CGe2Si7 [R3m, #160]; LAK (remark: doubtful: it includes the strain energy of another functional's geometry); E_form 0.25 eV per atom
In3P2As [Cc, #9]; r2SCAN (remark: doubtful: it includes the strain energy of another functional's geometry); E_form -0.37 eV per atom